Calculated properties

Q: What does r²SCAN + spin-orbit coupling give for holes in the valence band of Ba2NCl (R-3m, #166) (remark: The undoped crystal's own electrons and holes change the coefficient by 10 μV/K or more up to 10¹⁸ per cm³ at 900 K, and the second set's often at heavier doping and lower temperature too. Those values hang on the gap, and on giving electrons and holes the same relaxation time. r2SCAN usually makes a gap too narrow. HSE06 gives these bands a gap of 1.88 eV)?
A: The thermoelectric power at room temperature and a carrier density of 1e+18 cm⁻³ is 700 uV/K, the thermoelectric power at room temperature and a carrier density of 1e+19 cm⁻³ is 501 uV/K, the thermoelectric power at room temperature and a carrier density of 1e+20 cm⁻³ is 306 uV/K and the thermoelectric power at room temperature and a carrier density of 1e+21 cm⁻³ is 129 uV/K.

Q: What does HSE06 + spin-orbit coupling give for electron transport in β-SrSi2 (I41/amd, #141)?
A: The thermoelectric power at 600 K and a carrier density of 1e+18 cm⁻³ is -3 uV/K, the thermoelectric power at 600 K and a carrier density of 1e+19 cm⁻³ is -3 uV/K, the thermoelectric power at 600 K and a carrier density of 1e+20 cm⁻³ is -3 uV/K and the thermoelectric power at 600 K and a carrier density of 1e+21 cm⁻³ is -3 uV/K.

Task: estimate the r²SCAN+U result for Zn2FeCr3O8 (R-3m, #166).
Answer: square root of the per-axis mean-square displacement (MSD) of Zn at 0 K 0.040 angstrom, square root of the per-axis mean-square displacement (MSD) of Fe at 0 K 0.039 angstrom, square root of the per-axis mean-square displacement (MSD) of Cr at 0 K 0.036 angstrom and square root of the per-axis mean-square displacement (MSD) of O at 0 K 0.050 angstrom

Q: What does HSE06 + spin-orbit coupling give for electron transport in BiAlTeO6 (P312, #149)?
A: The thermoelectric power at 900 K and a carrier density of 1e+18 cm⁻³ is -635 uV/K, the thermoelectric power at 900 K and a carrier density of 1e+19 cm⁻³ is -438 uV/K, the thermoelectric power at 900 K and a carrier density of 1e+20 cm⁻³ is -250 uV/K and the thermoelectric power at 900 K and a carrier density of 1e+21 cm⁻³ is -101 uV/K.

Task: estimate the r²SCAN + spin-orbit coupling result for holes in the valence band of LiAlB14 (Imma, #74).
Answer: thermoelectric power at room temperature and a carrier density of 1e+18 cm⁻³ 487 uV/K, thermoelectric power at room temperature and a carrier density of 1e+19 cm⁻³ 296 uV/K, thermoelectric power at room temperature and a carrier density of 1e+20 cm⁻³ 150 uV/K and thermoelectric power at room temperature and a carrier density of 1e+21 cm⁻³ 68 uV/K

Task: estimate the r²SCAN and HSE06 result for Gd5Lu3O12 (I212121, #24).
Answer: elastic stiffness constant C11 218 GPa, elastic stiffness constant C12 112 GPa, elastic stiffness constant C13 112 GPa, elastic stiffness constant C22 220 GPa, elastic stiffness constant C23 113 GPa and elastic stiffness constant C33 222 GPa

Task: estimate the r²SCAN+U result for NaNi(SO4)F·2H2O (P21/m).
Answer: Na a-axis RMS displacement at 298 K 0.118 angstrom, rms displacement of Na along the b axis at 298 K 0.179 angstrom, u_rms of Na along c at 298 K 0.124 angstrom, Ni a-axis RMS displacement at 298 K 0.091 angstrom, rms displacement of Ni along the b axis at 298 K 0.081 angstrom and u_rms of Ni along c at 298 K 0.090 angstrom

Task: estimate the DFT-r2SCAN result for winstanleyite (TiTe3O8).
Answer: vibrational Helmholtz free energy at 50 K 64 meV/atom, vibrational Helmholtz free energy at 100 K 62 meV/atom, vibrational Helmholtz free energy at 200 K 51 meV/atom, vibrational Helmholtz free energy at 298 K 33 meV/atom, vibrational Helmholtz free energy at 600 K -60 meV/atom and vibrational Helmholtz free energy at 1000 K -239 meV/atom

Task: estimate the r²SCAN + spin-orbit coupling result for electron transport in C2H4AgN5O5 (Cc, #9) (remark: The electrons are so heavy that they may hop rather than move in bands, which the calculation assumes).
Answer: maximum PF/τ at room temperature 4.9 ×10¹⁰ W/(m K² s), maximum PF/τ at 600 K 5.9 ×10¹⁰ W/(m K² s) and maximum PF/τ at 900 K 5.8 ×10¹⁰ W/(m K² s)

Q: What does r²SCAN + spin-orbit coupling give for holes in the valence band of LiNO3 (R-3c, #167)?
A: The thermoelectric power at 900 K and a carrier density of 1e+18 cm⁻³ is 914 uV/K, the thermoelectric power at 900 K and a carrier density of 1e+19 cm⁻³ is 716 uV/K, the thermoelectric power at 900 K and a carrier density of 1e+20 cm⁻³ is 517 uV/K and the thermoelectric power at 900 K and a carrier density of 1e+21 cm⁻³ is 318 uV/K.

Task: estimate the r²SCAN + spin-orbit coupling result for InTe (R-3m, #166) (remark: The undoped crystal's own electrons and holes change the coefficient by 10 μV/K or more up to 10¹⁸ per cm³ at 600 K and up to 10¹⁹ at 900 K, and the second set's often at heavier doping and lower temperature too. Those values hang on the gap, and on giving electrons and holes the same relaxation time. r2SCAN usually makes a gap too narrow. HSE06 gives these bands a gap of 0.84 eV).
Answer: thermoelectric power of the undoped crystal parallel to the a axis at room temperature -527 uV/K, thermoelectric power of the undoped crystal parallel to the a axis at 600 K -339 uV/K, thermoelectric power of the undoped crystal parallel to the a axis at 900 K -263 uV/K, Seebeck tensor component Scc at room temperature without doping 424 uV/K, Seebeck tensor component Scc at 600 K without doping 177 uV/K and Seebeck tensor component Scc at 900 K without doping 97 uV/K

Q: What does r²SCAN+U+rVV10 give for CsNiI3 (P63/mmc, #194)?
A: The E_hull is 0.0 meV/atom, the calculated density is 5.14 g/cc and the E_form (SOC) is -0.878 eV/atom.

Q: What does r²SCAN and r²SCAN+rVV10 give for C3H3KO3 (P21/c)?
A: The max. polar LO freq. is 3134 cm⁻¹.

Q: What does r²SCAN + spin-orbit coupling give for holes in K3SbS4 (Cmc21)?
A: The thermoelectric power at 900 K and a carrier density of 1e+18 cm⁻³ is 780 uV/K, the thermoelectric power at 900 K and a carrier density of 1e+19 cm⁻³ is 582 uV/K, the thermoelectric power at 900 K and a carrier density of 1e+20 cm⁻³ is 384 uV/K and the thermoelectric power at 900 K and a carrier density of 1e+21 cm⁻³ is 190 uV/K.

Task: estimate the DFT-r2SCAN result for ordered Sr0.5Ca0.5ZnF4 (I-4, #82) (remark: signs depend on the cell's orientation).
Answer: r63 Pockels coefficient -0.23 pm/V, r41 Pockels coefficient 0.19 pm/V, r51 Pockels coefficient -0.08 pm/V and r13 Pockels coefficient 0.01 pm/V

Q: What does DFT-r2SCAN give for LiLa2TaO6 (P21/c, #14) (temp. 300 K)?
A: The a-axis lattice thermal conductivity of a single 100 nm grain is 1.9 W/m·K, the κL along b in a single 100 nm grain is 1.5 W/m·K and the lattice thermal conductivity κL of an individual 100 nm crystallite along the c axis is 1.9 W/m·K.

Q: What does DFT-r2SCAN give for Zn3WN4 (Pmn21, #31) (remark: signs depend on the cell's orientation)?
A: The linear electrooptic coefficient r33 (ionic term) is 0.18 pm/V, the linear electrooptic coefficient r51 (ionic term) is -0.54 pm/V, the linear electrooptic coefficient r13 (ionic term) is -0.40 pm/V, the linear electrooptic coefficient r23 (ionic term) is -0.20 pm/V and the linear electrooptic coefficient r42 (ionic term) is -0.21 pm/V.

Task: estimate the r²SCAN+rVV10 result for HgGa4As4Se (R3m, #160).
Answer: percentage change in lattice constant a for a volume change of 1% 0.36 and linear strain along c (%) per 1% increase in volume 0.28

Q: What does HSE06 + spin-orbit coupling give for CuAlTe2 (Pm, #6)?
A: The intrinsic carrier density at 600 K is 1e+14 cm^-3 and the intrinsic carrier density at 900 K is 1.5e+16 cm^-3.

Task: estimate the r²SCAN + spin-orbit coupling result for holes in defect chalcopyrite ZnGa2Se4 (I-4).
Answer: maximum PF/τ at room temperature 9.3 ×10¹⁰ W/(m K² s), maximum PF/τ at 600 K 31 ×10¹⁰ W/(m K² s) and maximum PF/τ at 900 K 54 ×10¹⁰ W/(m K² s)

Task: estimate the HSE06 + spin-orbit coupling result for electron transport in CdS (R3m, #160).
Answer: thermoelectric power at 600 K and a carrier density of 1e+18 cm⁻³ -361 uV/K, thermoelectric power at 600 K and a carrier density of 1e+19 cm⁻³ -176 uV/K and thermoelectric power at 600 K and a carrier density of 1e+20 cm⁻³ -55 uV/K

Q: What does PBEsol+U give for β-TcCl3 (remark: without LO-TO splitting)?
A: The highest Γ-point phonon frequency is 341 cm⁻¹.

Q: What does r²SCAN+U and HSE06 give for KNiP3O9 (R3, #146) (remark: signs depend on the cell's orientation)?
A: The piezo constant e11 is 0.06 C/m², the piezo constant e14 is 0.01 C/m², the piezo constant e15 is -0.05 C/m², the piezo constant e22 is -0.07 C/m², the piezo constant e31 is -0.05 C/m² and the piezo constant e33 is -0.07 C/m².

Q: What does r²SCAN+rVV10 give for Ba2BeP2 (Ibam)?
A: The square root of the per-axis mean-square displacement (MSD) of Ba at 298 K is 0.108 angstrom, the square root of the per-axis mean-square displacement (MSD) of Be at 298 K is 0.110 angstrom and the square root of the per-axis mean-square displacement (MSD) of P at 298 K is 0.098 angstrom.